Calculated properties

r2SCAN+rVV10 run on Pm-3n V3Ge(100) on Fm-3m Au(100) finished: work per unit area to separate the interface into two free surfaces = 3.35 J m⁻², closest atomic contact across the interface = 2.62 Å, work function of V₃Ge minus that of Au = -1.54 eV
r2SCAN+rVV10 run on trigonal SnS₂(0001) on a tetragonal InGaSb₂(112) [zincblende (110)] substrate finished: work per unit area to separate the interface into two free surfaces = 0.197 J m⁻², closest atomic contact across the interface = 3.40 Å, interface dipole (ID) = 0.460 eV
DFT (r2SCAN) run on TlIn₅S₆ in P2₁/m, no. 11 finished: volume per atom = 26 Å^3/atom
r2SCAN+rVV10 run on Pnma PdSi(111) on Fm-3m Cu(110), fit 4 finished: work per unit area to separate the interface into two free surfaces = 2.83 J m⁻², closest atomic contact across the interface = 2.18 Å, work function of PdSi minus that of Cu = 0.269 eV
r2SCAN+rVV10 run on rhombohedral Ba₃Nb₂O₈(01-12) on an orthorhombic SrCO₃(001) substrate, coincidence cell 2 finished: work per unit area to separate the interface into two free surfaces = 0.795 J m⁻², closest atomic contact across the interface = 2.37 Å, interface dipole (ID) = 0.679 eV
r2SCAN+rVV10 run on scheelite HfGeO₄(001) on a trigonal Pr₂O₂Se(0001) substrate finished: work per unit area to separate the interface into two free surfaces = 0.742 J m⁻², closest atomic contact across the interface = 2.01 Å, interface dipole (ID) = 0.779 eV
r2SCAN+rVV10 with HSE06 band edges run on rhombohedral SbI₃(10-11)/tetragonal Zr₃GeO₈(001) heterojunction finished: barrier height for holes going from SbI₃ to Zr₃GeO₈ = 2.55 eV, barrier height for electrons going from Zr₃GeO₈ to SbI₃ = -0.975 eV
r2SCAN+rVV10 run on Im-3m Na(100) on Im-3m V(100) finished: work per unit area to separate the interface into two free surfaces = 0.980 J m⁻², closest atomic contact across the interface = 3.23 Å, work function of Na minus that of V = -1.14 eV